DFT results

crystal	symmetry	theory	remark	result
Bi4O7	P-1	HSE06	-	a-axis lattice thermal conductivity at room temperature (BTE, HSE06) 0.91 W/m·K; lattice thermal conductivity along the b axis at room temperature from the Boltzmann transport equation with HSE06 0.79 W/m·K; BTE-predicted c-direction phonon thermal conductivity κ_ph at room temperature in HSE06 1.30 W/m·K; phonon MFP at 50% of cumulative κ_L at room temperature from the HSE06 Boltzmann transport equation 1.7 nm; average isotopically pure lattice thermal conductivity at room temperature (BTE, HSE06) 1.00 W/m·K; relative weight of the four-phonon channel in the scattering of phonons that carry heat, from HSE06-based Boltzmann transport at room temperature 26.8 %
CrVO4-type vanadium(III) phosphate	Cmcm	HSE06	without scattering by spins	a-axis lattice thermal conductivity at room temperature (BTE, HSE06) 25.31 W/m·K; lattice thermal conductivity along the b axis at room temperature from the Boltzmann transport equation with HSE06 19.58 W/m·K; BTE-predicted c-direction phonon thermal conductivity κ_ph at room temperature in HSE06 18.94 W/m·K; average isotopically pure lattice thermal conductivity at room temperature (BTE, HSE06) 21.30 W/m·K; κ_L along the highest-κ_L direction (BTE, HSE06, 300 K) 25.31 W/m·K
Ba2SrY2Cu2PtO10	C2/m	HSE06	without scattering by spins	a-axis lattice thermal conductivity at room temperature (BTE, HSE06) 3.20 W/m·K; lattice thermal conductivity along the b axis at room temperature from the Boltzmann transport equation with HSE06 3.89 W/m·K; BTE-predicted c-direction phonon thermal conductivity κ_ph at room temperature in HSE06 3.40 W/m·K; average isotopically pure lattice thermal conductivity at room temperature (BTE, HSE06) 3.40 W/m·K; κ_L along the highest-κ_L direction (BTE, HSE06, 300 K) 3.89 W/m·K
AgCuZnSnTe4	I-4	HSE06	k-mesh untested	a-axis lattice thermal conductivity at room temperature (BTE, HSE06) 3.73 W/m·K; lattice thermal conductivity along the b axis at room temperature from the Boltzmann transport equation with HSE06 3.73 W/m·K; BTE-predicted c-direction phonon thermal conductivity κ_ph at room temperature in HSE06 2.91 W/m·K; average isotopically pure lattice thermal conductivity at room temperature (BTE, HSE06) 3.49 W/m·K; κ_L along the highest-κ_L direction (BTE, HSE06, 300 K) 3.73 W/m·K
CuCo4InTe8	F-43m	HSE06	k-mesh untested	a-axis lattice thermal conductivity at room temperature (BTE, HSE06) 6.62 W/m·K; lattice thermal conductivity along the b axis at room temperature from the Boltzmann transport equation with HSE06 6.62 W/m·K; BTE-predicted c-direction phonon thermal conductivity κ_ph at room temperature in HSE06 6.62 W/m·K; average isotopically pure lattice thermal conductivity at room temperature (BTE, HSE06) 6.71 W/m·K; κ_L along the highest-κ_L direction (BTE, HSE06, 300 K) 6.62 W/m·K
Cu2GaBS4	I-4	HSE06	-	a-axis lattice thermal conductivity at room temperature (BTE, HSE06) 5.83 W/m·K; lattice thermal conductivity along the b axis at room temperature from the Boltzmann transport equation with HSE06 5.83 W/m·K; BTE-predicted c-direction phonon thermal conductivity κ_ph at room temperature in HSE06 6.15 W/m·K; phonon MFP at 50% of cumulative κ_L at room temperature from the HSE06 Boltzmann transport equation 126.8 nm; average isotopically pure lattice thermal conductivity at room temperature (BTE, HSE06) 6.01 W/m·K; relative weight of the four-phonon channel in the scattering of phonons that carry heat, from HSE06-based Boltzmann transport at room temperature 10.2 %
Cu2MgSiSeS3	Cm	HSE06	-	a-axis lattice thermal conductivity at room temperature (BTE, HSE06) 5.10 W/m·K; lattice thermal conductivity along the b axis at room temperature from the Boltzmann transport equation with HSE06 5.21 W/m·K; BTE-predicted c-direction phonon thermal conductivity κ_ph at room temperature in HSE06 4.63 W/m·K; phonon MFP at 50% of cumulative κ_L at room temperature from the HSE06 Boltzmann transport equation 130.6 nm; average isotopically pure lattice thermal conductivity at room temperature (BTE, HSE06) 4.97 W/m·K; 4ph share of heat-carrying phonon scattering at room temperature in HSE06 12.9 %
FeSi-type RuGe	-	HSE06	-	a-axis lattice thermal conductivity at room temperature (BTE, HSE06) 11.69 W/m·K; lattice thermal conductivity along the b axis at room temperature from the Boltzmann transport equation with HSE06 11.69 W/m·K; BTE-predicted c-direction phonon thermal conductivity κ_ph at room temperature in HSE06 11.69 W/m·K; phonon MFP at 50% of cumulative κ_L at room temperature from the HSE06 Boltzmann transport equation 40.7 nm; average isotopically pure lattice thermal conductivity at room temperature (BTE, HSE06) 12.41 W/m·K; relative weight of the four-phonon channel in the scattering of phonons that carry heat, from HSE06-based Boltzmann transport at room temperature 3.4 %
dysprosium tantalate	C2/c	HSE06	-	a-axis lattice thermal conductivity at room temperature (BTE, HSE06) 6.68 W/m·K; lattice thermal conductivity along the b axis at room temperature from the Boltzmann transport equation with HSE06 4.24 W/m·K; BTE-predicted c-direction phonon thermal conductivity κ_ph at room temperature in HSE06 6.57 W/m·K; phonon MFP at 50% of cumulative κ_L at room temperature from the HSE06 Boltzmann transport equation 21.7 nm; average isotopically pure lattice thermal conductivity at room temperature (BTE, HSE06) 5.67 W/m·K; relative weight of the four-phonon channel in the scattering of phonons that carry heat, from HSE06-based Boltzmann transport at room temperature 5.3 %
Sn3Te4	R-3m	HSE06+D3	without scattering by electrons; metallic, and in good metals electrons carry most of the heat; the lattice part leaves out scattering by electrons, so may be too high	a-axis lattice thermal conductivity at room temperature (BTE, HSE06) 2.54 W/m·K; lattice thermal conductivity along the b axis at room temperature from the Boltzmann transport equation with HSE06 2.54 W/m·K; BTE-predicted c-direction phonon thermal conductivity κ_ph at room temperature in HSE06 1.20 W/m·K; κ_L along the highest-κ_L direction (BTE, HSE06, 300 K) 2.54 W/m·K; average isotopically pure lattice thermal conductivity at room temperature (BTE, HSE06) 2.12 W/m·K
SmAgO2	R-3m	HSE06	-	a-axis lattice thermal conductivity at room temperature (BTE, HSE06) 13.81 W/m·K; lattice thermal conductivity along the b axis at room temperature from the Boltzmann transport equation with HSE06 13.81 W/m·K; BTE-predicted c-direction phonon thermal conductivity κ_ph at room temperature in HSE06 19.79 W/m·K; phonon MFP at 50% of cumulative κ_L at room temperature from the HSE06 Boltzmann transport equation 113.9 nm; average isotopically pure lattice thermal conductivity at room temperature (BTE, HSE06) 16.40 W/m·K; relative weight of the four-phonon channel in the scattering of phonons that carry heat, from HSE06-based Boltzmann transport at room temperature 17.6 %
MgCd2ZnTe4	I-4	HSE06	-	a-axis lattice thermal conductivity at room temperature (BTE, HSE06) 5.45 W/m·K; lattice thermal conductivity along the b axis at room temperature from the Boltzmann transport equation with HSE06 5.45 W/m·K; BTE-predicted c-direction phonon thermal conductivity κ_ph at room temperature in HSE06 5.24 W/m·K; phonon MFP at 50% of cumulative κ_L at room temperature from the HSE06 Boltzmann transport equation 185.8 nm; average isotopically pure lattice thermal conductivity at room temperature (BTE, HSE06) 5.47 W/m·K; relative weight of the four-phonon channel in the scattering of phonons that carry heat, from HSE06-based Boltzmann transport at room temperature 17.3 %
Tm3Au3Sb4	I-43d	HSE06	-	a-axis lattice thermal conductivity at room temperature (BTE, HSE06) 1.29 W/m·K; lattice thermal conductivity along the b axis at room temperature from the Boltzmann transport equation with HSE06 1.29 W/m·K; BTE-predicted c-direction phonon thermal conductivity κ_ph at room temperature in HSE06 1.29 W/m·K; phonon MFP at 50% of cumulative κ_L at room temperature from the HSE06 Boltzmann transport equation 38.8 nm; average isotopically pure lattice thermal conductivity at room temperature (BTE, HSE06) 1.31 W/m·K; relative weight of the four-phonon channel in the scattering of phonons that carry heat, from HSE06-based Boltzmann transport at room temperature 5.4 %
SrTb2O4	Pnma	HSE06	-	a-axis lattice thermal conductivity at room temperature (BTE, HSE06) 2.29 W/m·K; lattice thermal conductivity along the b axis at room temperature from the Boltzmann transport equation with HSE06 5.85 W/m·K; BTE-predicted c-direction phonon thermal conductivity κ_ph at room temperature in HSE06 2.18 W/m·K; phonon MFP at 50% of cumulative κ_L at room temperature from the HSE06 Boltzmann transport equation 18.1 nm; average isotopically pure lattice thermal conductivity at room temperature (BTE, HSE06) 3.45 W/m·K; relative weight of the four-phonon channel in the scattering of phonons that carry heat, from HSE06-based Boltzmann transport at room temperature 13.4 %
LiNi2O4	Imma	HSE06	without scattering by spins	a-axis lattice thermal conductivity at room temperature (BTE, HSE06) 28.00 W/m·K; lattice thermal conductivity along the b axis at room temperature from the Boltzmann transport equation with HSE06 34.13 W/m·K; BTE-predicted c-direction phonon thermal conductivity κ_ph at room temperature in HSE06 26.95 W/m·K; average isotopically pure lattice thermal conductivity at room temperature (BTE, HSE06) 30.71 W/m·K; κ_L along the highest-κ_L direction (BTE, HSE06, 300 K) 34.13 W/m·K
Li2MgSi	P-43m	HSE06	-	a-axis lattice thermal conductivity at room temperature (BTE, HSE06) 3.38 W/m·K; lattice thermal conductivity along the b axis at room temperature from the Boltzmann transport equation with HSE06 3.38 W/m·K; BTE-predicted c-direction phonon thermal conductivity κ_ph at room temperature in HSE06 3.38 W/m·K; phonon MFP at 50% of cumulative κ_L at room temperature from the HSE06 Boltzmann transport equation 13.4 nm; average isotopically pure lattice thermal conductivity at room temperature (BTE, HSE06) 3.41 W/m·K; relative weight of the four-phonon channel in the scattering of phonons that carry heat, from HSE06-based Boltzmann transport at room temperature 10.8 %